TiO2 (space group No. 137), at 4 GPa; PBEsol; lattice constant a: 3.351 Å; lattice constant c: 5.043 Å; density: 4.684 g/cm³; mean distance to the nearest neighbour: 1.889 Å; shortest distance from Ti to its first shell of neighbours: 1.889 Å; longest distance from Ti to its first shell of neighbours: 1.889 Å; vs experimental value: TiO2 (rutile, P42/mnm) at ambient pressure: density = 4.24 g/cm³ (specific gravity)
YAP (YAlO3); PBEsol; formation energy: -3.42 eV per atom; vs experimental value: formation enthalpy = -1813.4 kJ/mol (perovskite, 298 K)
Ti2ZrSi2 (space group I4/mmm); MACE-MPA-0 (machine-learned potential); volume: 16.6 Å³ per atom
ScSbSe2Te, 2D sheet, +1% biaxial strain in its plane; HSE06 (remark: doubtful); electron affinity: 3.93 eV
SiAl2 (space group No. 164), on the lattice of GaAl2; vdW-DF2; calculated band gap: 0.00 eV
SnPt2ReS8 (space group Cm); rVV10; magnetic moment: 0.05 μB per atom
Li2Mn3GaO8 (space group No. 13); PBE+U; volume: 10.4 Å³ per atom
La2FeAlO6 (space group No. 123), at 20 GPa; BLYP; calculated band gap: 0.00 eV
PbCdSe2 (space group No. 8); r²SCAN+rVV10 (remark: doubtful); electron effective mass: 0.84 electron masses
Cr6Cu2CN (space group No. 225); CHGNet 0.3.0 (machine-learned potential); volume: 11.0 Å³ per atom
WMo3S4Se4 (space group No. 8), +4.5% uniaxial strain along [001]; PBE+D3(BJ); electron effective mass: 0.69 electron masses
MnFePd2 (space group No. 47); PBE (remark: not the ground state); density: 9.284 g/cm³; mean distance to the nearest neighbour: 2.694 Å; lattice constant a: 2.809 Å; lattice constant b: 3.646 Å; lattice constant c: 5.651 Å; mean distance from the Pd site to its 12 nearest neighbours: 2.739 Å